First-principles data

Compound  Space group  Case  Theory  Remark  Result
Mo atom occupying an W site in amorphous WN  -  arithmetic mean over sites  r2SCAN meta-GGA  not checked against measurements; a learned potential made the glass  substitution energy (against bulk Mo and bulk W) -0.39 eV
zinc blende GaN with Sr on 8.33% of the cation sites and Zr on 8.33% of the cation sites  -  stress-free, one quasi-random Ga40Sr4Zr4N48 cell  r²SCAN+rVV10  not checked against measurements  lattice constant a 4.609 Å
bixbyite In2O3  No. 206  C–Mo defect pair (C_O–Mo_In), defect charge +3, C1 point symmetry  HSE06 at r²SCAN's lattice  -  bond length C-O (at the defect) 1.302 Å
rhombohedral YOF  No. 166  interstitial P atom (P_i)  r²SCAN with HSE06 band edges  a lower state may be missing  zero phonon line (electron capture at charge +2) 3.41 eV; relaxation energy (electron capture at charge +2) 1.11 eV; mean phonon energy (electron capture at charge +2) 65 meV; lower bound on the Huang Rhys factor (electron capture at charge +2) 17.1; classical barrier to nonradiative capture (electron capture at charge +2) 1.20 eV; emission width at 300 K (electron capture at charge +2) 0.68 eV